DFT results

formula, space group, functional, remark, m_e* [m_e]
B7 N5 P2, "I-4m2, No. 119", TASK, -, 0.89
K1 Li2 P1, "R-3m, No. 166", TASK, -, 0.38
Hg2 Pb3 S1 Se4, "R3m, No. 160", HISS, -, 0.16
K4InBr5, I4/m, r2SCAN meta-GGA, -, 0.52
O4 Sn1 Sr3, "Amm2, No. 38", DFT (PBEsol), -, 1.12
Ga1 Ge1 K1 Se4, "I-4, No. 82", DFT (PBEsol), doubtful, 0.34
ordered Hf0.25Ti0.25Zr0.5S1.5Se0.5, "Cm, No. 8", r2SCAN meta-GGA, doubtful, 0.77
ordered Mg0.25Hg0.25Zn0.5Te, "P3m1, No. 156", TASK, -, 0.14
ordered Zr1.5Ti0.5N2O, "Amm2, No. 38", r²SCAN+D3(BJ)-ATM, doubtful, 0.39
Na2Ge2O5, C2/m, LDA+U, -, 0.32
BePb3Sn2Te6, C2/m, HSE06 hybrid DFT, doubtful, 0.17
Ga2 Mg1 Se4, "P-42m, No. 111", r2SCAN meta-GGA, -, 0.18